[r2SCAN] Sn at the Σ11 (113)[1-10] symmetric tilt grain boundary in bcc Mo, substituting for Mo, 1.01 solute atoms per nm²: shortest Sn-Mo distance = 2.80 Å, Bader charge of the Sn solute = -0.06 e, expansion normal to the boundary, relative to the clean one = 0.04 Å